Simulation summary

Q: What does DFT (LDA) give for HfZr2CN2 in C2, No. 5 (C2 ordering, 56% unlike pairs)?
A: The density of states within about 0.4 eV of the Fermi level is 0.269 states/eV per atom.

Q: What does DFT (PBE) give for In6Al2N7Sb in Cm, No. 8 (remark: doubtful)?
A: The density of states within about 0.4 eV of the Fermi level is 0.095 states/eV per atom.

Q: What does DFT (PBE) give for Co3Ni2Si10 in C2/m (+0.75% shear strain between [010] and [001])?
A: The density of states within about 0.4 eV of the Fermi level is 0.207 states/eV per atom.

Q: What does DFT (PBE) give for RuIr2NbO8 in Cmm2, No. 35?
A: The density of states within about 0.4 eV of the Fermi level is 0.431 states/eV per atom.

Q: What does r2SCAN+rVV10 give for Ti2Ru2AsP in P-6, No. 174?
A: The density of states within about 0.4 eV of the Fermi level is 0.583 states/eV per atom.

Task: estimate the DFT (PBEsol) result for TiCrAlC in P3m1 (+3% uniaxial strain along [0001]).
Answer: density of states within about 0.4 eV of the Fermi level 0.634 states/eV per atom, energy relative to the unstrained cell 9.064 meV/atom and uniaxial stress, positive in tension 7.872 GPa

Task: estimate the PBE+D3(BJ) result for ordered NbS0.25Se1.75 in P3m1, No. 156 (under biaxial strain of -2% in the (0001) plane) (remark: doubtful).
Answer: density of states within about 0.4 eV of the Fermi level 0.680 states/eV per atom

Task: estimate the GFN1-xTB (tight binding) result for PbSi7C4Ge4 in P3m1, No. 156 (external pressure of 5 GPa).
Answer: density of states within about 0.4 eV of the Fermi level 0.286 states/eV per atom